DFT results

Q: What does PBEsol give for Ga$_{2}$Al$_{3}$BN$_{2}$As$_{4}$ [Cm, no. 8] (remark: doubtful: the cell and its end members may not have kept one structure)?
A: The energy of mixing from GaB2NAs2 and GaAl2NAs2 in the P3m1 structure is 62.08 meV/atom.